We ran r2SCAN+rVV10 on RbZnCl3 (Pnma) and found that its D_calc is 3.49 g/cc and its E_coh is 3.09 eV per atom.

We ran r2SCAN+rVV10 on Na2MgBi2 (P4/nmm) and found that its enthalpy of formation is -0.4 eV per atom.

We ran G0W0 from r2SCAN, with spin-orbit coupling where it matters, averaged at 300 K, over all directions on Hf3TeSe5 (P31m) (start: r²SCAN, carriers: electrons) and found that its average electron effective mass (G0W0) is 0.53 mₑ.

We ran DFT-r2SCAN on Mo2O3(PO4)2 (Fmm2) and found that its D_calc is 3.47 g/cc, its energy relative to the most stable decomposition products is 24 meV/atom and its E_coh is 5.45 eV per atom.